DFT results

r²SCAN+rVV10 run on YSrO (space group C2/m) finished: d_NN(Y–O) = 2.22 Å, NN Sr–Sr separation = 3.97 Å
DFT-r2SCAN run on AlRu5Sc2B2 (space group P4/mbm) finished: d_NN(Ru–B) = 2.18 Å, d_NN(Ru–Al) = 2.59 Å, d_NN(Sc–B) = 2.62 Å
DFT-r2SCAN run on epsilon-iron monosilicide (space group P2_13) finished: d_NN(Fe–Si) = 2.27 Å
DFT-r2SCAN run on GaAgLiF5 (space group C2/c) finished: d_NN(Li–F) = 1.85 Å, d_NN(Ga–F) = 1.87 Å, d_NN(Ag–F) = 2.44 Å
DFT-r2SCAN run on Ga2InAg8 (space group C2/m) finished: d_NN(Ag–Ga) = 2.79 Å, d_NN(Ag–In) = 2.90 Å
r²SCAN+U run on CoMgY2O6 (space group R-3) finished: d_NN(Co–O) = 1.86 Å, d_NN(Mg–O) = 2.02 Å, d_NN(Y–O) = 2.23 Å
r²SCAN+rVV10 run on NiLa4Cl5 (space group Immm) finished: d_NN(La–Ni) = 2.67 Å, d_NN(La–Cl) = 2.91 Å
DFT-r2SCAN run on Sn2PdHf6 (space group P-62m) finished: d_NN(Hf–Pd) = 2.68 Å, d_NN(Hf–Sn) = 2.99 Å